Computed values

r²SCAN+rVV10 gives BF3 adsorbed on β-Si3N4(0001) with 6.0 F and 6.0 NH per nm² (coverage 0.67 per nm², intact) a d_min(B_ads···F_surf), nonbonded of 2.37 Å and a largest adsorption-induced change in B-F bond length of 0.014 Å.
r²SCAN+rVV10 gives adsorbed BCl3 on rutile SnO2(110) after fluorination to 4.7 terminal plus 4.7 bridging F per nm² (non-dissociative adsorption, θ = 0.78 nm⁻²) (remark: at best metastable, as a reacted form is lower in r2SCAN+rVV10) a d_min(B_ads···F_surf), nonbonded of 2.72 Å and a largest adsorption-induced change in B-Cl bond length of 0.009 Å.
r²SCAN+rVV10 gives BF3 adsorbed on fluorinated rutile TiO2(110), with 5.2 terminal F and 5.2 bridging F per nm² (coverage 0.87 per nm², intact) (remark: the surface is metastable, as it has a lower form) a d_min(B_ads···F_surf), nonbonded of 2.36 Å and a largest adsorption-induced change in B-F bond length of 0.007 Å.